DFT results

| formula | space group | theory | majority-minus-minority spin polarisation of the current [%] | lowest plasma frequency ωp along any direction [eV] | maximum plasma frequency over all directions [eV] | ρλ [10⁻¹⁶ Ω m²] | best-axis resistivity scaling figure of merit ρ0 × λ [10⁻¹⁶ Ω m²] | resistivity times electron mean free path along the axis where the product is largest [10⁻¹⁶ Ω m²] |
|---|---|---|---|---|---|---|---|---|
| LuNiSi3 | Cmmm | DFT-r2SCAN | 0.0 | 2.73 | 5.16 | 19.5 | 14.8 | 47.0 |